VMoCo3Ni [C2] by revPBE (remark: doubtful) -> energy of mixing from VMoNi4 and VMoCo4 in the C2/m structure 12.12 meV/atom